Crystal & Method & Remark & Adsorption free energy in the harmonic approximation at 200 °C and 10 Pa [eV] & Adsorption free energy in the harmonic approximation at 300 °C and 10 Pa [eV] & Adsorption free energy in the harmonic approximation at 400 °C and 10 Pa [eV] \\
\hline
HCp adsorbed on the molybdenum (110) surface & r2SCAN+rVV10//rev-vdW-DF2 & the same calculation in rev-vdW-DF2 missed its lab check on binding energies & -1.50 & -1.22 & -0.94 \\